First-principles data

Task: estimate the PBE result for Zn substituting for Cd in CdPbSSe in R3m (1 in 7).
Answer: substitution energy 0.3 eV

Q: What does r2SCAN give for Pb substituting for Al (site 2 of 2) in Zn3Al2SnO8 in Cm (1 in 4)?
A: The substitution energy is 7.5 eV.

Task: estimate the PBE+D3(BJ) result for iodine incorporated on the selenium sublattice (ISe) (site 2 of 3) in trigonal Hf2Se3Te in P3m1 (1 in 12).
Answer: substitution energy 0.3 eV

Task: estimate the r2SCAN+rVV10 result for lithium incorporated on the magnesium sublattice (LiMg) in trigonal MgLaGa in P31m (1 in 9) (remark: doubtful: it includes the strain energy of another functional's geometry).
Answer: substitution energy 0.2 eV

Q: What does SevenNet-l3i5+D3(BJ) (machine-learned potential) give for Sn substituting for Lu in LuSc2N3 in C2/m (1 in 5)?
A: The substitution energy is 4.2 eV.

Task: estimate the MACE-MPA-0 (machine-learned potential) result for sulfur incorporated on the nitrogen sublattice (SN) in rhombohedral Al6C3N2 in R-3m (1 in 6).
Answer: substitution energy 0.8 eV

Q: What does PBE give for bromine incorporated on the iodine sublattice (BrI) in matlockite-type BaFI (1 in 8)?
A: The substitution energy is -0.5 eV.

Q: What does r2SCAN give for silicon incorporated on the carbon sublattice (SiC) in hexagonal Nb5C2N3 in P-6m2 (1 in 8)?
A: The substitution energy is 3.3 eV.

Q: What does MACE-MPA-0 (machine-learned potential) give for La substituting for Ca in CaIn2O4 in I41/amd (1 in 4)?
A: The substitution energy is -0.9 eV.

Task: estimate the r2SCAN result for hafnium incorporated on the indium sublattice (HfIn) in tetragonal InGa2AsSb2 in I-4m2 (1 in 5) (remark: doubtful).
Answer: substitution energy 1.0 eV

Task: estimate the PET-OMat-S (machine-learned potential) result for indium incorporated on the tin sublattice (InSn) in hexagonal AgCu2Sn in P-6m2 (1 in 8).
Answer: substitution energy 0.1 eV

Task: estimate the PBE result for In substituting for Cu in CuAl in P-6m2 (1 in 18) (remark: doubtful).
Answer: substitution energy 1.8 eV